Simulation summary

Within LDA, monoclinic Zn₂₆Cd (C2/m) is found to have a density of states within about 0.4 eV of the Fermi level of 0.205 states/eV per atom.
Within optB88-vdW, a neutral missing palladium atom (next to 2 Cu, 7 Pd and 3 Sn) in monoclinic Pd₄CuSn (C2/m) (36 atoms per supercell) is found to have a density of states within about 0.4 eV of the Fermi level of 0.459 states/eV per atom.
Within OFR2, a tungsten atom occupying a tantalum lattice site in orthorhombic TaPt₂Pd (Pmmn) (site fraction 1/8) is found to have a density of states within about 0.4 eV of the Fermi level of 0.486 states/eV per atom.
La8Sb2SeS5 (Fmmm) was studied in r²SCAN, where its density of states within about 0.4 eV of the Fermi level equals 0.521 states/eV per atom and its energy of mixing from La4SbSe3 and La4SbS3 in the Pmmm structure equals 9.213 meV/atom.